DFT results

| crystal | symmetry | system | method | remark | result |
|---|---|---|---|---|---|
| gas-phase protolysis Si(CH3)(N(CH3)2)(OCH3)2 + CH3OH → Si(N(CH3)2)(OCH3)3 + CH4 | - | - | PW6B95-D3(BJ)//ωB97X-D3(BJ) | - | ΔH$_{rxn}$ at 298 K -118.2 kJ/mol |
| ruthenium substituting for aluminum at the Σ3 (112)[1$\bar{1}$0] symmetric tilt grain boundary in L1_2 Al$_{3}$Sc | - | 1 solute atom per 1.64 nm² | r2SCAN | not checked against measurements | E$_{seg}$,min (from a substitutional site in bulk Al$_{3}$Sc, negative if bound) -0.21 eV |
| Ta-site Bi in amorphous Cu$_{50}$Ta$_{50}$ | - | mean of the per-site values | PBEsol on r²SCAN geometries | not checked against measurements; a learned potential made the glass; some hops end in hardly any well; only 2 sites gave a value; sites were chosen for an easy hop of the host's atom | vacancy-mediated migration barrier into an adjacent Ta vacancy 0.15 eV |
| Si vacancy near the interface of nitrided SiO2 on Si0.75Ge0.25(110) strained to Si | - | 8.5 Å deep in Si$_{0.75}$Ge$_{0.25}$ from interface 1, site coordinated by 3 Ge and 1 Si | HSE06 | one site in one model | net spin polarization N↑ − N↓ in charge state -2 0.00 μB; shortest distance between neighboring atoms across the vacancy, Si-Ge, charge state -2 3.01 Å |
| ordered Hf$_{0.5}$Zr$_{0.5}$O$_{2}$ | Pc | Y-for-Zr substitution adjacent to a La-for-Zr substitution, polar orthorhombic phase, Hf and Zr in alternate (001) planes, charge -1, spin 1/2, about C1 symmetry, nucleus: O with 1 O at 2.12 Å, 2 Hf at 2.18 to 2.26 Å, 1 Zr at 2.21 Å and 1 Y at 2.38 Å, 2.12 Å from the atom with the most spin | r²SCAN on HSE06 geometries | this charge is never the stable one | ¹⁷O C$_{Q}$ -5.90 MHz; Voronoi atomic spin population ρ 0.365 electrons |
| Si3N4 on the polar faces of Al0.25Ga0.75N | - | Ga atom (bonded to 3 N at 2.01 to 2.03 Å; 1.8 Å from the defect's centre; 5.8 Å into the Al0.25Ga0.75N from the interface at the metal face (0001) of Al0.25Ga0.75N) at an N vacancy (charge 0; spin moment 1 μB; 5.8 Å into the Al0.25Ga0.75N from the interface at the N face (000-1) of Al0.25Ga0.75N) in a stack | PBEsol ΔSCF on HSE06 geometries | atoms' shifts narrowly missed their lab check; one small model of the interface; the mean of any spin-split line | XPS binding-energy shift of Ga 2p from the same atom's defect-free value -0.67 eV |
| hydroxylated m-HfO$_{2}$(001) at a bridging OH coverage of 7.6 nm⁻² | - | surface Hf atom (bonded to 6 O, and to N of the adsorbate; 1.1 Å below the adsorbate-free surface's top heavy atom) beside reacted Sn(NMe2)4 (turned into C8H25N4Sn (with H from the slab, on Hf and O)), surface concentration Γ = 0.95 nm⁻² | r²SCAN ΔSCF on r²SCAN+rVV10 geometries | its lab check passed, but had no case like this; its calibration, in a metal, may not carry over; other products may be lower; less sure for a transition metal in a compound | Hf 4f7/2 core-level binding energy (CLBE, from the surface's pre-adsorption vacuum level, aligned to one measured peak) 21.46 eV |
| a-InZnO (In:Zn = 1:5) | - | O atom (neighbours Zn at 1.93 Å (which has 4 O), Zn at 1.96 Å (4 O), Zn at 2.00 Å (4 O), In at 2.15 Å (5 O)), no defects, quench #3 | LAK ΔSCF on r²SCAN geometries | not checked against measurements; a learned potential made the glass | O 1s BE shift vs. mean O BE of the defect-free film -0.08 eV |